First-principles data

compound & case & method & remark & result \\
\hline
Cd-doped GaP (F-43m, 7.7×10²⁰ cm⁻³, 3.12% of Ga sites substituted) & periodic array of neutral dopants, at the undoped r2SCAN lattice, no spin-orbit coupling & r2SCAN meta-GGA & not checked against measurements & shift of the valence band edge on doping (aligned at the host's cores) 0.126 eV; spectral weight kept by the valence band edge 91 %; share of the valence band edge on Cd 3.5 %; shift of the conduction band edge on doping (aligned at the host's cores) 0.061 eV; spectral weight kept by the conduction band edge 97 %; share of the conduction band edge on Cd 0.9 % \\
As-doped CdTe (F-43m, 9.0×10²⁰ cm⁻³, 6.25% of Te sites substituted) & periodic array of neutral dopants, at the undoped r2SCAN+rVV10 lattice, no spin-orbit coupling & HSE06 on r2SCAN geometries & not checked against measurements & shift of the valence band edge on doping (aligned at the host's cores) 0.134 eV; spectral weight kept by the valence band edge 95 %; share of the valence band edge on As 7.9 %; shift of the conduction band edge on doping (aligned at the host's cores) 0.012 eV; spectral weight kept by the conduction band edge 100 %; share of the conduction band edge on As 3.2 % \\
Si$_3$Ge (space group P-4m2) in which Sb replaces 1.04% of the Si atoms (3.8×10²⁰ cm⁻³) & ordered alloy, periodic array of neutral dopants, site beside 2 Si and 2 Ge, at the undoped r2SCAN lattice, site symmetry mm2, no spin-orbit coupling & r2SCAN meta-GGA & not checked against measurements; another form is close in energy, and other methods may prefer it & shift of the valence band edge on doping (aligned at the host's cores) -0.021 eV; spectral weight kept by the valence band edge 99 %; share of the valence band edge on Sb 1.3 %; shift of the conduction band edge on doping (aligned at the host's cores) -0.036 eV; spectral weight kept by the conduction band edge 99 %; share of the conduction band edge on Sb 1.9 % \\
4H-SiC (P63mc) doped with thallium to 3.0×10²¹ cm⁻³ (6.25% of the carbon sites) & periodic array of neutral dopants, site beside 4 Si (hexagonal), at the undoped r2SCAN lattice, site symmetry 3m, no spin-orbit coupling & HSE06 on r2SCAN geometries & not checked against measurements; the structure may be peculiar to so small a cell; another form is close in energy, and other methods may prefer it & shift of the valence band edge on doping (aligned at the host's cores) -0.324 eV; spectral weight kept by the valence band edge 72 %; share of the valence band edge on Tl 0.3 % \\
InAs (F-43m) with Ga on 3.12% of the In sites (5.6×10²⁰ cm⁻³) & periodic array of neutral dopants, at the undoped r2SCAN+rVV10 lattice, no spin-orbit coupling & r2SCAN meta-GGA & not checked against measurements & shift of the valence band edge on doping (aligned at the host's cores) -0.007 eV; spectral weight kept by the valence band edge 99 %; share of the valence band edge on Ga 0.5 %; shift of the conduction band edge on doping (aligned at the host's cores) -0.033 eV; spectral weight kept by the conduction band edge 99 %; share of the conduction band edge on Ga 2.0 % \\
Te-doped GaSb (F-43m, 2.7×10²⁰ cm⁻³, 1.56% of Sb sites substituted) & periodic array of neutral dopants, at the undoped r2SCAN+rVV10 lattice, no spin-orbit coupling & r2SCAN meta-GGA & not checked against measurements & shift of the valence band edge on doping (aligned at the host's cores) -0.033 eV; spectral weight kept by the valence band edge 99 %; share of the valence band edge on Te 0.7 %; shift of the conduction band edge on doping (aligned at the host's cores) -0.060 eV; spectral weight kept by the conduction band edge 89 %; share of the conduction band edge on Te 1.8 % \\
C-doped InSb (F-43m, 4.5×10²⁰ cm⁻³, 3.12% of Sb sites substituted) & periodic array of neutral dopants, at the undoped r2SCAN+rVV10 lattice, no spin-orbit coupling & LAK on r2SCAN geometries & not checked against measurements & shift of the valence band edge on doping (aligned at the host's cores) 0.016 eV; spectral weight kept by the valence band edge 96 %; share of the valence band edge on C 1.2 %; shift of the conduction band edge on doping (aligned at the host's cores) -0.230 eV; spectral weight kept by the conduction band edge 83 %; share of the conduction band edge on C 2.9 % \\
HfS$_2$ (P-3m1) with 4.17% Re substitution for Hf (6.2×10²⁰ cm⁻³) & bulk layered crystal, periodic array of neutral dopants, at the undoped r2SCAN+rVV10 lattice, no spin-orbit coupling & LAK on r2SCAN+rVV10 geometries & not checked against measurements & shift of the valence band edge on doping (aligned at the host's cores) 0.000 eV; spectral weight kept by the valence band edge 99 %; share of the valence band edge on Re 0.3 %; spin splitting of the valence band edge (minority minus majority) 0.009 eV; shift of the conduction band edge on doping (aligned at the host's cores) -0.013 eV; spectral weight kept by the conduction band edge 75 % \\
Ca-doped GaAs (F-43m, 6.9×10²⁰ cm⁻³, 3.12% of Ga sites substituted) & periodic array of neutral dopants, at the undoped r2SCAN lattice, no spin-orbit coupling & TASK on r2SCAN geometries & not checked against measurements & shift of the valence band edge on doping (aligned at the host's cores) 0.068 eV; spectral weight kept by the valence band edge 91 %; share of the valence band edge on Ca 2.6 %; shift of the conduction band edge on doping (aligned at the host's cores) 0.035 eV; spectral weight kept by the conduction band edge 88 %; share of the conduction band edge on Ca 0.0 % \\
GaAlAs$_2$ (space group P-4m2) in which Cd replaces 6.25% of the Ga atoms (6.8×10²⁰ cm⁻³) & ordered alloy, periodic array of neutral dopants, at the undoped r2SCAN lattice, no spin-orbit coupling & TASK on r2SCAN geometries & not checked against measurements & shift of the valence band edge on doping (aligned at the host's cores) 0.117 eV; spectral weight kept by the valence band edge 91 %; share of the valence band edge on Cd 3.6 %; shift of the conduction band edge on doping (aligned at the host's cores) 0.064 eV; spectral weight kept by the conduction band edge 85 %; share of the conduction band edge on Cd 0.3 % \\
S-doped SiGe (F-43m, 3.7×10²⁰ cm⁻³, 1.56% of Si sites substituted) & ordered alloy, periodic array of neutral dopants, at the undoped r2SCAN lattice, site symmetry -43m, no spin-orbit coupling & HSE06 on r2SCAN geometries & not checked against measurements; another form is close in energy, and other methods may prefer it; its carriers are neither clearly free nor bound & shift of the valence band edge on doping (aligned at the host's cores) -0.046 eV; spectral weight kept by the valence band edge 97 %; share of the valence band edge on S 0.7 % \\
4H-SiC (P63mc) doped with selenium to 3.0×10²¹ cm⁻³ (6.25% of the carbon sites) & periodic array of neutral dopants, site beside 4 Si (hexagonal), at the undoped r2SCAN lattice, site symmetry 3m, no spin-orbit coupling & r2SCAN meta-GGA & not checked against measurements; the structure may be peculiar to so small a cell; another form is close in energy, and other methods may prefer it & shift of the valence band edge on doping (aligned at the host's cores) 0.200 eV; spectral weight kept by the valence band edge 67 %; share of the valence band edge on Se 29 % \\